First-principles data

PBEsol ΔSCF on r²SCAN geometries gives the Mg-Hf pair (Mg_{Zn}–Hf_{In}) in monoclinic ZnGaInO₄ [P2/m] (Ga and Zn ordered in rows, charge +1, on the In site with 6 O at 2.17 to 2.23 Å, atom: O with 1 Ga at 1.88 Å, 1 Mg at 1.98 Å, 1 Zn at 2.01 Å and 1 Hf at 2.33 Å, 2.0 Å from the defect) (remark: such values missed their lab check) an oxygen 1s core-electron binding energy minus its value at the same site in the defect-free lattice of 0.32 eV and an O 1s XPS chemical shift vs. the mean of all oxygen sites in the defect-free crystal of 0.42 eV.